amorphous InGaZnO4 of low density (5.24 g/cm³), Ga atom (neighbours O at 1.80, 1.85, 1.86 and 1.87 Å; nearest metal Zn at 2.98 Å; 2.5 Å from the defect) at interstitial H (charge +1; as a hydroxyl; nearest metals Ga at 2.4 Å, Ga at 2.5 Å, Zn at 2.9 Å, Zn at 3.1 Å and Ga at 3.2 Å) | LAK on r²SCAN geometries (remark: such values missed their lab check; a learned potential made the glass; the sign means little, as η is near 1) | quadrupole coupling C_Q of ⁷¹Ga: -11.7 MHz | field-gradient asymmetry η: 0.96